Computed values

r2SCAN meta-GGA run on VPd5 (I41/amd) finished: mean atomic volume = 14.7 Å³ per atom